Computed values

1. PrErS₃ [P2₁/m], (102) surface plane: DFT-r2SCAN specific surface energy 0.82 J/m²
2. Y₂Hf₃ [Cmcm]: DFT-r2SCAN enthalpy of formation 0.07 eV atom⁻¹
3. Cu₆PtO₈ [P2/m], (102) surface plane, slab: large: RPBE (remark: relaxed again to a volume 10% larger than its try's) RPBE adsorption energy of H₂O -0.72 eV, RPBE adsorption energy of NH₃ -1.39 eV, H₂O adsorption energy minus NH₃ adsorption energy using the RPBE functional 0.68 eV
4. Cu₂NiFeS₄ [P4̄2m]: DFT-HSE06 calculated smallest valence-to-conduction band separation at the same k-point 0.70 eV
5. Nb₆O [Fddd]: DFT-r2SCAN volume 16.4 Å3/atom
6. YZrRe₃Os [P6₃mc], (112̄3) surface plane: DFT-r2SCAN specific surface energy 2.77 J/m²
7. Li₂Cu₂HgZnSnSiS₈ [P2], (110) surface plane: DFT-r2SCAN specific surface energy 0.49 J/m²
8. RuP₂O₆ [C2/c]: r²SCAN+rVV10 compression modulus 83 GPa